Al in place of one Mo atom 3.0 Å below the Mo(100) surface was studied in RPBE on rescaled rev-vdW-DF2 geometries (remark: the same calculation in rev-vdW-DF2 missed its lab check on pure metals), where its formation energy of substitutional Al on the Mo site (referenced to the elemental solids) equals -0.67 eV and its energy of the impurity at this site relative to the same kind of site 4.6 Å deep (negative means more stable here) equals -0.54 eV.

A Pt-for-Si substitution in beta-trisilicon tetranitride (charge -1, spin 1/2, about C1 symmetry, nucleus: Si with 4 N at 1.65 to 1.75 Å, 3.09 Å from the atom with the most spin) was studied in DFT-HSE06 (remark: the isotropic part lacks core polarization), where its eigenvalue of A(²⁹Si) closest to zero equals -4.46 MHz, its middle principal silicon-29 HFC value by magnitude equals -4.67 MHz and its largest-magnitude principal value of the ²⁹Si hyperfine tensor equals -6.70 MHz.

The band of the C-C stretch of CH3 bonded to C (mixed with the rock of CH3 bonded to N; rock of CH3 bonded to C; one mode per cell) at the reacting site after the step Si-H* + Hf(NEtMe)4 → Si-NEtMe* + HfH(NEtMe)3 on 2×1-reconstructed (100) face of silicon with one hydrogen atom chemisorbed on every dimer atom (in-plane cell area of 1.2 nm²) was studied in r²SCAN+rVV10 (remark: not checked against measurements; this method's intensities are noisy on Si and Ge, and weak ones by twofold or more; the product may have lower forms), where its IR band intensity per simulation cell (electric field along the surface normal) equals 18 km/mol.

Within DFT-HSE06, an O vacancy with added S near the interface of amorphous SiO2 on amorphous InGaZnO4 (model 2) (1.7 Å into the amorphous SiO2 from interface 1) (remark: one site in one model) is found to have a net spin polarization N↑ − N↓ in charge state 0 of 0.00 μB, a shortest interatomic distance from the S atom to a bonded neighbour, Si, charge state 0 of 2.093 Å and an intrinsic atomic orbital charge, S atom, q = 0 of -0.44 e.

Within DFT-r2SCAN, tetragonal (P42/nmc) HfO2 with Sn on 6.25% of the cation sites and uncompensated vacancies on 3.12% of the O sites (stress-free, one quasi-random Hf30Sn2O62 cell) (remark: the same calculation in r2SCAN+rVV10 missed its lab check) is found to have an energy difference from the polar Pca2_1 phase, E − E(Pca2_1) of 47.2 meV per formula unit.

Within TASK, hydrogen interstitial close to the amorphous Al2O3/amorphous InGaZnO4 interface (4.7 Å inside a-InGaZnO4 from interface 1, coordinated by 1 O (q = +1) or by 1 In and 1 Zn (q = -1)) (remark: one site in one model; shallow levels aren't counted; includes a wider rearrangement of the stack) is found to have a stable charge q between the valence and conduction band edges of a-InGaZnO4 of 1 e.

Within CCSD(T)//ωB97X-D3(BJ), the gas-phase dissociative electron attachment e⁻ + MoMe5 → MoMe4 + CH3⁻ (remark: not checked against measurements) is found to have a thermodynamic threshold energy at 0 K of 1.34 eV.

the gas-phase dissociative electron attachment e⁻ + Al(nPr)Cl2 → Al(nPr)Cl⁻ + Cl was studied in CCSD(T)//ωB97X-D3(BJ) (remark: not checked against measurements), where its thermodynamic threshold energy at 0 K equals 3.50 eV.

Within HSE06 on r²SCAN+rVV10 geometries, polar orthorhombic (Pca21) Hf0.5Zr0.5O2 with Sc on 6.25% of the cation sites and Ta on 6.25% of the cation sites (stress-free, one quasi-random Hf14Zr14Sc2Ta2O64 cell, lowest unconstrained path found for polarization reversal in 32 formula units) (remark: not checked against measurements) is found to have a ferroelectric switching energy barrier of 65.9 meV per formula unit.

gaseous HfBr3⁻ (singlet, anion of: hafnium tribromide) was studied in ωB97X-D3(BJ), where its harmonic wavenumber of normal mode 1 of 6 in order of increasing frequency equals 28 cm^-1, its harmonic wavenumber of normal mode 2 of 6 in order of increasing frequency equals 29 cm^-1, its harmonic wavenumber of normal mode 3 of 6 in order of increasing frequency equals 55 cm^-1, its harmonic wavenumber of normal mode 4 of 6 in order of increasing frequency equals 199 cm^-1, its harmonic wavenumber of normal mode 5 of 6 in order of increasing frequency equals 231 cm^-1 and its harmonic wavenumber of normal mode 6 of 6 in order of increasing frequency equals 232 cm^-1.

An O atom (bonded to 4 In; 3.41 Å from the defect) at interstitial H (charge -1; as H on metal; nearest metals In at 1.9 Å, In at 2.1 Å, In at 3.6 Å, In at 3.7 Å and In at 3.8 Å) in amorphous In-Zn oxide (In:Zn = 2:1) was studied in LAK on r²SCAN geometries (remark: such values missed their lab check; a learned potential made the glass; usually not the lowest form at this charge), where its oxygen-17 quadrupolar coupling C_Q equals 2.25 MHz.

CHCHCHCHCH(ads) → CHCHCHCHC(ads) + H(ads) on the Ir(111) surface was studied in optB88-vdW//rev-vdW-DF2 (remark: not checked against measurements), where its ΔE_rxn (species adsorbed separately) equals -0.22 eV.

Within ωB97M-V/C-PCM//B3LYP-D4, the aqueous-phase scission of the Si-O linkage by F⁻ in the Si(OSiH3)(CH3)2-OSiH3 cluster representing a low-κ organosilicate dielectric (3 additional explicit water molecules, 1 M etchant, direct pathway without adduct formation) (remark: this method missed its lab check; a lower path may exist) is found to have a Gibbs energy of activation at 25 °C taken as the largest increase from the reactants or any preceding minimum of 131.3 kJ mol⁻¹ and a log10 of the reaction rate per bond in 1/s from the Eyring equation at 25 °C with 1 M etchant of -10.2.

A Ta-for-Hf substitution in hafnium(IV) oxide (HfO2) in No. 29 was studied in DFT-r2SCAN, where its nearest-neighbor Ta-O distance (charge state 0) equals 2.02 Å, its off-centre displacement of the Ta atom at charge 0 equals 0.03 Å, its nearest-neighbor Ta-O distance (charge state -1) equals 2.11 Å, its off-centre displacement of the Ta atom at charge -1 equals 0.05 Å, its nearest-neighbor Ta-O distance (charge state -3) equals 2.03 Å and its off-centre displacement of the Ta atom at charge -3 equals 0.72 Å.

the gas-phase dissociation Ni(OMe)2 → Ni(OMe) + OCH3 was studied in PBE0-D3(BJ)//ωB97X-D3(BJ) (remark: not checked against measurements), where its bond dissociation energy at 0 K equals 3.60 eV.

P42/nmc HfO2 containing 12.5 cation% W and compensating cation vacancies on 6.25% of the cation sites (zero stress, one Hf26W4O64 special quasirandom structure (SQS)) was studied in r²SCAN+rVV10 (remark: this method missed its lab check; the tetragonal cell is distorted, and is tetragonal only on average), where its energy difference from the polar Pca2_1 phase, E − E(Pca2_1) equals 18.1 meV per formula unit.

An O atom (of a hydroxyl; neighbours Ga at 1.98 Å (which has 5 O), In at 2.21 Å (5 O), In at 2.54 Å (6 O); H at 0.975 Å; 0.98 Å from the defect) at interstitial H (charge +1; as a hydroxyl; nearest metals Ga at 2.5 Å, In at 2.7 Å, In at 2.8 Å, Ga at 3.1 Å and In at 3.1 Å) in amorphous-phase InGaZnO4 was studied in r²SCAN with half a core hole (remark: such values missed their lab check; a learned potential made the glass), where its E_onset(with defect) − E_onset(without defect) for the same atom's O K-edge absorption equals 2.08 eV and its centre-of-gravity shift of the O K-edge absorption spectrum with respect to the same atom in the defect-free cell equals 1.16 eV.

gaseous Ta(NtBu)(NEtMe)3 (name: (tert-butylimido)tris(ethylmethylamido)tantalum (TBTEMT)) was studied in ωB97M-V//ωB97X-D3(BJ), where its positive-ion energy change on relaxing from the neutral's geometry equals -0.52 eV.

Within r²SCAN-D4/SMD//B3LYP-D4, the aqueous cleavage of the Si-N bond of SiH(OH)2-NHSiH3 (a cluster model of silicon nitride) by HF2⁻ (3 further explicit waters, etchant at 1 mol/L, associative path) (remark: this method missed its lab check) is found to have a Gibbs energy change ΔG for forming the prereaction complex from the separated reactants at 25 °C of 7.4 kJ mol⁻¹, a ΔG‡(TS1) vs. separated reactants (Si–F formation, 25 °C) of 39.7 kJ mol⁻¹, a ΔG of the first intermediate (adduct) vs. separated reactants at 25 °C of 26.3 kJ mol⁻¹, a Gibbs free energy change from the isolated reactants to the second transition state (involving 2 H transfers) at 25 °C of 39.3 kJ mol⁻¹, a ΔG(IM2) relative to isolated reactants (adduct, T = 25 °C) of -7.8 kJ mol⁻¹ and a free energy of the product complex with respect to the isolated reactants at 25 °C of -34.4 kJ mol⁻¹.

zinc-blende-type GaN alloyed with Zn and Nb at cation fractions of 33.3% and 16.7%, respectively (zero stress, one Ga24Zn16Nb8N48 special quasirandom structure (SQS)) was studied in r²SCAN+rVV10 (remark: not checked against measurements), where its unit-cell edge length a equals 4.578 Å.

the gas-phase dissociative electron attachment e⁻ + BH2Me → BHMe + H⁻ was studied in CCSD(T)//ωB97X-D3(BJ) (remark: not checked against measurements), where its thermodynamic threshold energy at 0 K equals 3.71 eV.

Within optB88-vdW//rev-vdW-DF2, HiPr-amd adsorbed on Si-terminated NiSi2(111) (HiPr-amd: N,N'-diisopropylacetamidine) (remark: the same calculation in rev-vdW-DF2 missed its lab check) is found to have an E_ads (negative if bound) of -1.54 eV and a formation energy taking CH4(g), NH3(g) and H2(g) as reference states of 5.09 eV.

Within ωB97M-V/SMD//B3LYP-D4 with no outer waters, aqueous [Sn(C6H4O2)(OH)2(H2O)2] (octahedral, singlet, ligand bound by 2 phenolic O; ligand, in any protonation state: catecholate) is found to have a HOMO level of -7.808 eV, a LUMO energy (may be a diffuse state) of 0.256 eV, a gas-to-solution transfer energy (continuum solvent model) of -152.3 kJ mol⁻¹ and a molecular electric dipole moment of 6.00 D.

Within r²SCAN+rVV10 with HSE06 band edges, Au on W's site in 2H-WS2 in P63/mmc (remark: spin-orbit coupling matters here, and is left out; less sure for a partly filled d or f shell; a charge may not be stable; a lower state may be missing) is found to have a (-1/-2) CTL above the VBM of 1.42 eV and a (-1/-2) CTL below the CBM of 0.17 eV.

Within scalar-relativistic r²SCAN, an isolated pair of neutral Rh atoms (lowest electronic state found, the interaction energy over the bare nuclei's repulsion) (remark: not checked against measurements) is found to have a screening function φ(0.35 Å) of 0.0973, a screening function φ(0.4 Å) of 0.0762, a screening function φ(0.45 Å) of 0.0609, a screening function φ(0.5 Å) of 0.0497, a screening function φ(0.6 Å) of 0.0340 and a screening function φ(0.7 Å) of 0.0230.

wurtzite Al0.75Sc0.25N with B on 8.33% of the cation sites ((0001) film at +1% biaxial strain, one quasi-random Al32Sc12B4N48 cell, lowest unconstrained path found for polarization reversal in 48 formula units) was studied in HSE06 on r²SCAN+rVV10 geometries, where its calculated E_gap (at the transition state) equals 3.9 eV.

gaseous ZrBr2 (name: zirconium dibromide) was studied in ωB97M-V//ωB97X-D3(BJ) (remark: not a one-electron transition, so may not be a spectrum's first strong band), where its vertical IP equals 7.39 eV.

the 4H polytype of SiC (P6₃mc) with antimony substituted for 6.25% of its carbon atoms (3.0×10²¹ dopants per cm³) (dopants: neutral and periodic, site: hexagonal, neighbors: 4 Si, lattice: undoped r2SCAN, site symmetry: 3m, SOC: off) was studied in LAK on r²SCAN geometries (remark: not checked against measurements; another form is close in energy, and other methods may prefer it; one dopant per cell can't show mixed charge states), where its host-band free-carrier count per dopant equals 0.00.

the molybdenum–rhodium neutral-atom pair in isolation (lowest electronic state found, unrestricted calculation) was studied in scalar-relativistic r²SCAN, where its twice the total spin projection (2S_z) at 0.9 Å equals 3, its twice the total spin projection (2S_z) at 1 Å equals 3, its twice the total spin projection (2S_z) at 1.1 Å equals 3, its twice the total spin projection (2S_z) at 1.2 Å equals 3, its twice the total spin projection (2S_z) at 1.3 Å equals 3 and its twice the total spin projection (2S_z) at 1.4 Å equals 3.

Within DFT-HSE06, interstitial oxygen near the interface of SiO2 on Si3N4 (distance to interface 1 = 2.4 Å, in a-Si3N4, CN(Si) = 2 at q = 0, CN(Si) = 2 at q = -2) (remark: one site in one model; this method missed its lab check) is found to have an ε(0/-2) − E_VBM, a-Si3N4 of 1.92 eV, a (0/-2) charge transition level below the CBM of amorphous Si3N4 of 2.52 eV, an ε(0/-2) − E_VBM, a-SiO2 of 4.34 eV and a (0/-2) charge transition level below the CBM of amorphous SiO2 of 3.13 eV.

The laterally shifted antiphase boundary on (110) in cadmium(II) selenide (CdSe) in No. 216 (after in-plane rigid-body translation from the ideal structure, repeat period 30 Å) was studied in TASK on r²SCAN geometries (remark: not checked against measurements; a shift away from the gap comes only from the repetition), where its calculated band gap reduction equals 0.061 eV, its valence-band offset relative to the perfect crystal (positive when the edge is higher) equals 0.119 eV and its CBM shift relative to the perfect crystal equals 0.057 eV.

Within scalar-relativistic ωB97M-V, the rhodium–cesium neutral-atom pair in isolation (lowest electronic state obtained, classical binary collision, repulsive part of the potential only, energy in the centre-of-mass frame) (remark: not checked against measurements) is found to have a transport cross-section σtr at E = 100 eV of 5.27 Å², a transport cross-section σtr at E = 300 eV of 3.52 Å², a transport cross-section σtr at E = 1000 eV of 2.01 Å² and a transport cross-section σtr at E = 3000 eV of 1.09 Å².